Crystal & Symmetry & Case & Method & Mean surface energy of the equilibrium shape [J/m²] & Share of the equilibrium shape on its main form of face [%] & Flatness of the equilibrium shape & Elongation of the equilibrium shape & Sphericity of the equilibrium shape & Formation energy of a 5 nm particle [eV per atom] \\
\hline
Mn3 Sb1 & P6$_{3}$/mmc, hexagonal & - & DFT (r2SCAN) & 0.81 & 52 & 1 & 1.26 & 0.91 & 0.078 \\
O4 Ti1 V1 & C2/m, monoclinic & - & DFT (r2SCAN) & 0.86 & 24 & 1.05 & 1.23 & 0.90 & -2.887 \\
B3 C3 Mg2 & P6$_{3}$/mcm, hexagonal & face: (0 0 1) & DFT (r2SCAN) & 1.39 & 46 & 2.2 & 1 & 0.84 & -0.032 \\
Cl5 Cu2 Li2 Na1 Si4 Sr8 & R$\bar{3}$m, rhombohedral & - & r2SCAN+rVV10 & 0.62 & 40 & 1.81 & 1 & 0.88 & -1.130 \\